Calculated properties

## β-Ga2O3 (C2/m), Bi on Ga's site, on the Ga site with 6 O neighbours at a mean 2.00 Å, net spin 0 μB at charge +2 and 1 μB at charge +1
r2SCAN meta-GGA results
remark: such values missed their lab check
structural relaxation energy of the q = +2 state from the atomic positions of the q = +1 state: 1.03 eV
HR factor, q = +2, starting at the q = +1 geometry: 22
effective mode energy in charge state +2, one-dimensional +2/+1 configuration coordinate: 40 meV
structural relaxation energy of the q = +1 state from the atomic positions of the q = +2 state: 1.10 eV
HR factor, q = +1, starting at the q = +2 geometry: 25
effective mode energy in charge state +1, one-dimensional +2/+1 configuration coordinate: 38 meV

## initially clean Al(110) with 1.1 Br atoms added per nm², recoil ejection of Br from the surface, topmost Br, bonded to 1 surface Al atom, initial velocity along the outward normal, 0.90 nm² supercell, T = 0 K
r2SCAN molecular dynamics results
remark: this method missed its lab check on differences between elements' cohesive energies; from the kinematics of one elastic head-on hit from behind, so not a sputtering threshold
He ion energy required to give the threshold recoil in a head-on elastic collision: 17.8 eV
Ne ion energy required to give the threshold recoil in a head-on elastic collision: 5.03 eV
Ar ion energy required to give the threshold recoil in a head-on elastic collision: 3.64 eV
Kr ion energy required to give the threshold recoil in a head-on elastic collision: 3.24 eV
Xe ion energy required to give the threshold recoil in a head-on elastic collision: 3.44 eV
minimum electron kinetic energy needed to reach the recoil threshold: 107 keV

## reaction MoCp(CO)2* → Mo(CO)2* + (Cp)* on Mo(110) precovered with 11.4 O per nm², lateral cell area: 1.75 nm²
harmonic transition-state theory on rev-vdW-DF2 results
remark: this method missed its lab check on clean surfaces' barriers; the layer has a lower arrangement that the search missed; the barrier may be far too high, as the path may not begin at the reactant's lowest pose; the surface itself rearranges; the layer rearranges into a higher form than its reference, and a lower one may exist; the saddle is mainly another motion than the bond's breaking
log10 k_fwd (s⁻¹) at 200 °C: -19.6
log10 k_fwd (s⁻¹) at 300 °C: -13.6
log10 k_fwd (s⁻¹) at 400 °C: -9.4

## substitutional As on the Ga site near the interface of HfO2 on GaAs(110), interface 2, lower (110) surface of GaAs adjoining HfO2: site 1.1 Å within GaAs, bonded to 3 As + 1 O
HISS results
remark: one site in one model; a metastable level in HSE06; includes a wider rearrangement of the stack; not converged with the cell's size; the same calculation in HSE06 missed its lab check
(0/-1) charge transition level above the VBM of GaAs: 1.47 eV

## the gas-phase dissociation PdCpH⁻ → PdCp⁻ (rearranged) + H
ωB97M-V//ωB97X-D3(BJ) results
remark: not checked against measurements
fragmentation energy at 0 K: 2.70 eV

## amorphous InGaO_x (In/Ga = 1/5), Ga atom (bonded to 4 O; 3.99 Å from the defect) at an O vacancy holding one H (charge +1; as H on metal; the missing O was bonded to 1 In and 2 Ga; nearest metals Ga at 2.0 Å, In at 2.1 Å, Ga at 3.0 Å, Ga at 3.1 Å and Ga at 3.6 Å)
HSE06 on r2SCAN geometries results
remark: such values missed their lab check; a learned potential made the glass
gallium-71 quadrupolar coupling C_Q: 22.8 MHz

## In-Ga-Zn oxide (amorphous, 1:1:4 metal atomic ratio), O atom (bonded to 2 In and 2 Zn; 3.05 Å from the defect) (the higher in coupling of 2 such) at an O vacancy holding one H (charge -1; as H on metal; the missing O was bonded to 1 In, 1 Ga and 2 Zn; nearest metals Ga at 1.9 Å, Zn at 2.1 Å, In at 2.4 Å, Zn at 2.6 Å and In at 3.3 Å)
r2SCAN meta-GGA results
remark: such values missed their lab check; a learned potential made the glass; it may ionize in a larger cell; metals trap two of the electrons, and in HSE06 such forms are almost never as stable as charge +1
nuclear quadrupole coupling constant C_Q of ¹⁷O: 2.38 MHz
η (EFG): 0.85

## SiO2 (P41212), α-cristobalite structure, in tension along [100], other stresses relaxed
DFT (PBEsol) results
remark: the same calculation in r2SCAN missed its lab check; the structure may change to another form before the highest stress; the crystal gives way abruptly
theoretical tensile strength, taken at the first true-stress peak: 46.7 GPa

## Ge(100)-(2×1) with every dimer capped by one OH and one H, the OH groups aligned on one side of the row, Al atom (in AlCl2; bonded to 2 Cl, and to 2 O of the surface) of the adsorbed product of the step O-H* + AlCl3 → O-AlCl2* + HCl, θ = 0.78 nm⁻²
r2SCAN on r2SCAN+rVV10 geometries results
remark: the product may have lower forms
ground-state partial charge on Al from Bader analysis: 2.44 e
final-state partial charge on Al from Bader analysis, including the charge of the core hole: 2.76 e
Bader electrons gained by the adsorbate upon core-hole creation (overestimates the charge transfer): 0.30

## VN (#187), Cl trapped at a vacancy of V, Cl adjacent to 6 N and 3 V
r2SCAN meta-GGA results
remark: not checked against measurements; the lowest interstitial has a host atom off its site, which may take a high barrier to reach; in the undisturbed crystal it would dissolve less, bind to vacancies much more strongly and perhaps move faster; the small cell strains the interstitial, raising its energy
vacancy trapping energy of interstitial chlorine neglecting zero-point energy (positive when trapping is favorable): 3.56 eV
interstitial Cl–vacancy binding energy including zero-point energy (positive = attractive): 3.59 eV

## amorphous GaZnO_x (Ga/Zn = 5/1), O atom (bonded to 1 Ga and 2 Zn; 3.09 Å from the defect) at an O vacancy holding one H (charge -1; as H on metal; the missing O was bonded to 2 Ga and 1 Zn; nearest metals Ga at 1.4 Å, Ga at 1.8 Å, Zn at 2.8 Å, Ga at 3.2 Å and Ga at 3.3 Å)
r2SCAN meta-GGA results
remark: such values missed their lab check; a learned potential made the glass; metals trap two of the electrons
nuclear quadrupole coupling constant C_Q of ¹⁷O: 5.24 MHz
η (EFG): 0.80

## bare Ti(0001) facet, reaction TiCl4 → TiCl3* + Cl* (dissociative adsorption), lateral cell area of 1.19 nm²
rev-vdW-DF2//r2SCAN+rVV10 results
remark: r2SCAN+rVV10 missed its lab check on barriers; its electronic state is in doubt; other bonds change too; r2SCAN+rVV10's magnetism here may be an artefact
ETS relative to separated reactants: -5.27 eV
energy barrier of the reverse step: 0.30 eV

## fluorinated monoclinic HfO2(-111), with 18.3 F per nm², reaction Hf* + 4 F* + 3 Zn(C2H5)2(g) → Hf vacancy + HfF(C2H5)3(g) + 3 ZnF(C2H5)(g) at a top Hf atom (originally bonded to 6 F; already out on the surface, 6.3 Å from its lattice site), in a rebuilt form of the surface, 1.31 nm² cell
ωB97M-V//r2SCAN+rVV10 results
remark: r2SCAN+rVV10 missed its lab check on which materials etch; the surface has many rebuilt forms, and lower ones may exist; the surface is metastable, as it has a lower form
overall reaction energy, normalized per atom removed: 6.12 eV

## aqueous conversion of [Cd(C2H7NO)2(H2O)2]²⁺ (distorted octahedral, singlet, ligand bound by 2 alcohol OH and 2 amine N, protonated at coordinated alcohol O ×2) to [Cd(C2H7NO)2(H2O)]²⁺ (square pyramidal, singlet, ligand bound by 2 alcohol OH and 2 amine N, protonated at coordinated alcohol O ×2), balanced by liquid water; ligand, in any protonation state: ethanolamine
ωB97M-V/SMD//B3LYP-D4 with no outer waters results
remark: not checked against measurements
ΔG°(25 °C): 5.7 kJ/mol

## an α-In2Se3-type monolayer of In2SSe2 (S-In-Se-In-Se from the bottom), the polar form is the one with its fourfold metal below, uniform polarization reversal at fixed lattice, starting with the fourfold metal below and sixfold above, s is the path length over all atoms
r2SCAN+rVV10 results
remark: not checked against measurements
height of the middle anion above the metals' mean at s = 4.97 Å: -0.40 angstrom

## amorphous Si3N4 with 4.3 NH2 and 4.3 NH per nm², reaction NH2* + H2S → SH* + NH3 (surface group's replacement), lateral cell size 1.16 nm²
r2SCAN+rVV10 results
remark: not checked against measurements; includes a rearrangement after desorption; its edge-sharing tetrahedra may be unusually reactive; one patch of a glass that a learned potential made; the by-product is still bonded
E_des of the gas-phase product: -0.29 eV

## interstitial O near the interface of SiO2 on GaN(1-100), 5.4 Å into the GaN from interface 1, bonded to 4 Ga at charge +2, bonded to 1 Ga + 1 N at charge 0
TASK results
remark: one site in one model; shallow levels aren't counted; includes a wider rearrangement of the stack; the defect moves or rebonds away from this site
preferred charge state in the p-type limit (Fermi level at the GaN VBM): 2 e
most stable defect charge when the Fermi energy is at the bottom of the GaN conduction band: 0.00 e

## CF2 adsorbed on Si(100)-(2×1), with one Br on each dimer atom, coverage 0.85 per nm², intact
r2SCAN+rVV10 results
remark: at best metastable, as a reacted form is lower in r2SCAN+rVV10
adsorbate charge state from Bader charge analysis (net charge, electron gain negative): -0.01 e
ΔE_vac on adsorption: -0.02 eV

## AlN, point defect Tc_Al, charge +2, spin 1, about C3v symmetry, nucleus: Al with 4 N at 1.86 to 1.97 Å, 3.07 Å from the atom with the most spin, mean of 3 alike
HSE06 hybrid DFT results
remark: the isotropic part lacks core polarization
smallest-magnitude principal value of the ²⁷Al hyperfine tensor: 10.1 MHz
intermediate-magnitude principal value of the ²⁷Al hyperfine tensor: 10.5 MHz
largest-magnitude principal value of the ²⁷Al hyperfine tensor: 14.8 MHz

## GaAlSb2 (P-4m2), Zr on Ga's site, an ordered alloy
DD-RSH-CAM results
remark: spin-orbit coupling matters here, and is left out; less sure for a partly filled d or f shell; this method missed its lab check
(0/1+) defect level above the top of the valence band: 0.60 eV
(0/1+) defect level below the bottom of the conduction band: 0.56 eV

## amorphous InGaZnO4, O atom (bonded to 1 In and 2 Ga; 2.86 Å from the defect) at an O vacancy with one H 2.3 Å away (charge -1; as H on metal; the missing O was bonded to 1 In and 2 Ga; the metals nearest to the vacant site are Ga at 1.5 Å, Zn at 1.6 Å, Zn at 2.3 Å, Ga at 2.5 Å and Ga at 3.0 Å)
r2SCAN meta-GGA results
remark: not checked against measurements; a learned potential made the glass; metals trap two of the electrons, and in HSE06 such forms are almost never as stable as charge +1; without the cell's charged background, about 0.2 eV higher per unit of positive charge; with the core hole its sign may differ
initial-state O 1s core-level binding energy shift relative to the O average in the defect-free film: 0.40 eV
initial-state chemical shift of the O 1s XPS binding energy from the same atom's defect-free value: -0.03 eV

## CdTe, point defect Ge_Cd, N↑ − N↓ equivalent to 0 μB at q = +2 and 1 μB at q = +1
HISS results
remark: from an extrapolated curve; such barriers missed their lab check, and real ones can be far lower
classical electron trapping barrier from configuration-coordinate potential energy curves, defect charge +2 before capture: 0.34 eV

## amorphous GaZnO_x (Ga/Zn = 1/1), O atom (of a hydroxyl; neighbours Ga at 1.93 Å (which has 5 O), Zn at 2.04 Å (5 O); H at 0.984 Å; 0.98 Å from the defect) at interstitial H (charge -1; as a hydroxyl; nearest metals Zn at 2.6 Å, Ga at 2.6 Å, Zn at 2.7 Å, Zn at 2.8 Å and Ga at 2.9 Å)
LAK on r2SCAN geometries results
remark: such values missed their lab check; a learned potential made the glass; metals trap two of the electrons
nuclear quadrupole coupling constant C_Q of ¹⁷O: -5.19 MHz
η (EFG): 0.70

## chromium at the coincidence interface of copper (111) with silicon-terminated 3C-SiC(111), one impurity atom per 0.72 nm², near-coincidence match of 13:9 surface cells, in-plane rotation 13.9°, misfit accommodated by straining SiC -1.4% and -1.4%
r2SCAN meta-GGA results
remark: this method missed its lab check; an idealized interface, with no sites tried inside the SiC; the conductor would break within itself first
Rice-Wang ΔW_sep per solute, solute retained on the cleaved Cu surface (< 0 embrittling): 0.41 eV
Δ(2γ_int), solute on the Cu fracture surface: 0.09 J m⁻²